VPd2 on diamond(110) | DFT-r2SCAN | interfacial energy γ: 3.83 J/m²
film of GeSb2Te4(0001) on MgS(100) | r2SCAN+rVV10 | separation work: 0.32 J/m² | minimum distance across the interface d_min: 3.30 angstrom | interface dipole potential: -0.08 eV
film of BaPd(111) on Ga4GeO8(001) | r2SCAN+rVV10 (remark: this method failed a lab check: work of separation) | separation work: 1.80 J/m²
film of CaAg(001) on KZnF3(110) | r2SCAN+rVV10 (remark: this method failed a lab check: work of separation) | separation work: 1.23 J/m²
I-42d ZnSnP2(110) on P-4m2 Si3Ge(112) [diamond structure (110)], fit 3 | r2SCAN+rVV10 | separation work: 2.59 J/m² | closest atomic contact across the interface: 2.26 angstrom | interface dipole energy: -0.12 eV
a-SiO2–Co3Ta interface | r2SCAN with HSE06 band edges (remark: a learned potential made the glass; doubtful) | p-SBH: 5.137 eV
film of HfIr3(111) on Ta2O5(100) | r2SCAN+rVV10 | minimum distance across the interface d_min: 2.05 angstrom | interface dipole potential: -0.48 eV
a-HfO2–Ba3Zr interface | DFT-r2SCAN (remark: a learned potential made the glass) | work function of the separated electrode: 2.409 eV
film of Nb2AlC(0001) on PdSi(111) | r2SCAN+rVV10 | separation work: 4.56 J/m² | minimum distance across the interface d_min: 2.52 angstrom | work function difference (Nb2AlC minus PdSi): 0.03 eV
F-43m ZnTe(110) on P-4m2 CdZnTe2(112) [zincblende (110)] | r2SCAN+rVV10 | separation work: 0.83 J/m² | closest atomic contact across the interface: 2.64 angstrom | interface dipole energy: 0.02 eV
film of a-Zr0.7Er0.3O1.85 on 4H-SiC | r2SCAN with hybrid band edges (remark: a learned potential made the glass; 4f levels left out) | hole barrier height: 2.204 eV
P6/mmm SrPd5(10-10) on Cmcm KCuO2(010) | r2SCAN+rVV10 | minimum distance across the interface d_min: 2.33 angstrom | interface dipole potential: 1.08 eV